Simulation summary

Task: estimate the r2SCAN+SOC result for hexagonal Ti4GeC2Bi(11-20) [P-6m2] (d_slab = 6.3 Å) (remark: doubtful: it includes the strain energy of another functional's geometry).
Answer: specific surface energy 1.78 J/m²

Task: estimate the GGA-PBEsol result for orthorhombic Zr2MoSi6(001) [C222] (d_slab = 20.0 Å).
Answer: workfunction 3.43 eV

Q: What does r2SCAN meta-GGA give for a neutral Mg vacancy in MgSc5Pt4 [P4/mmm] (40-atom cell)?
A: The electronic density of states near the Fermi level (within about 0.4 eV) is 0.643 states/eV per atom.

Task: estimate the HSE03 result for a (10-10) thin film of Ta2Fe3Co (about 12 Å thick, orientation given in the ordered crystal's axes, with manganese in place of the outermost iron) (remark: doubtful).
Answer: workfunction 4.28 eV

Task: estimate the r2SCAN meta-GGA result for hexagonal YPd3AuB [P6/mmm].
Answer: electronic density of states near the Fermi level (within about 0.4 eV) 0.371 states/eV per atom

Task: estimate the GGA-PBEsol result for a neutral uranium interstitial in B1 UAs (32-site supercell, μ_As at the As-rich limit) (remark: doubtful).
Answer: energy of formation 3.01 eV

Q: What does HSE06 hybrid DFT give for a calcium dopant on a strontium site (site 1 of 2) in orthorhombic Sr2Cu [Pnma] (site fraction 1/16)?
A: The electronic density of states near the Fermi level (within about 0.4 eV) is 0.686 states/eV per atom.

Task: estimate the r2SCAN meta-GGA result for hexagonal ZrW2 [P6_3/mmc].
Answer: electronic density of states near the Fermi level (within about 0.4 eV) 0.521 states/eV per atom

Task: estimate the AM05 result for a neutral P vacancy (site 4 of 5) in In3Al3P5As [P1] (24-atom cell, from the pure elements) (remark: doubtful: it includes the strain energy of another functional's geometry).
Answer: energy of formation 3.06 eV

Q: What does r2SCAN meta-GGA give for a (001) thin film of IrBiO4 (~7 Å thick, indexed on the ordered crystal's axes)?
A: The workfunction is 5.37 eV.

Task: estimate the HSE06 hybrid DFT result for S substituting for N (site 3 of 3) in Ga3SiCN3 [Pm] (1 in 12).
Answer: theoretical largest energy gap near the Fermi level 3.471 eV and theoretical HOMO-LUMO gap 0.000 eV

Q: What does GGA-PBEsol give for a neutral Ti vacancy in Ti2Ir2Sn [P4/mbm] (30-atom cell, from the pure elements)?
A: The energy of formation is 3.91 eV.

Q: What does DFT-LDA give for the (010) surface of Mg8Ag2In [Imm2] (7.1 Å film) (remark: doubtful: it includes the strain energy of another functional's geometry)?
A: The specific surface energy is 0.96 J/m².

Q: What does GGA-PBEsol give for tetragonal Ti2CoPd(110) [P4/mmm] (d_slab = 7.9 Å)?
A: The workfunction is 4.07 eV.

Q: What does SOGGA give for PbCd3Se4 [I-42m]?
A: The hole conductivity effective mass (directional harmonic mean) is 0.804 mₑ, the Voigt–Reuss–Hill shear modulus is 4.97 GPa, the Young's modulus (Voigt–Reuss–Hill average) is 14.40 GPa, the C11 is 56.08 GPa, the C12 is 44.06 GPa and the C13 is 43.67 GPa.

Q: What does HSE06 hybrid DFT give for SnGeSi2O8 [P-4]?
A: The theoretical largest energy gap near the Fermi level is 5.746 eV and the theoretical HOMO-LUMO gap is 5.746 eV.

Q: What does HSE06 hybrid DFT give for rhombohedral Cd5SSe3Te [R3m]?
A: The theoretical energy gap is 0.80 eV.

Task: estimate the MS1 result for rhombohedral Sc4Pd2AuGa(10-10) [R-3m] (d_slab = 6.7 Å) (remark: doubtful: it includes the strain energy of another functional's geometry).
Answer: specific surface energy 1.46 J/m²

Q: What does DFT-LDA give for Ta substituting for Mg in karrooite (MgTi2O5) [Cmcm] (1 in 6)?
A: The theoretical largest energy gap near the Fermi level is 3.150 eV and the theoretical HOMO-LUMO gap is 0.000 eV.
In the lab, undoped MgTi2O5 (pseudobrookite, Cmcm) shows a band gap of 3.4 eV.

Task: estimate the GW (G0W0@HSE06) result for Cs2SrSn2S4 [C2/m].
Answer: theoretical energy gap 2.00 eV

Task: estimate the r2SCAN meta-GGA result for orthorhombic Ta2NbP(010) [Cmcm] (d_slab = 14.4 Å).
Answer: workfunction 4.43 eV

Q: What does OFR2 give for a tungsten dopant on a titanium site (site 2 of 2) in rhombohedral ZrTi4N2 [R-3m] (site fraction 1/16) (remark: doubtful: it includes the strain energy of another functional's geometry)?
A: The substitutional energy is 1.72 eV.

Q: What does HSE06 hybrid DFT give for orthorhombic Au2Cu3(001) [Immm] (d_slab = 14.6 Å)?
A: The workfunction is 4.76 eV.

Q: What does r2SCAN meta-GGA give for a molybdenum dopant on a copper site in orthorhombic Ba2CuO3 [Immm] (site fraction 1/5)?
A: The substitutional energy is -1.86 eV.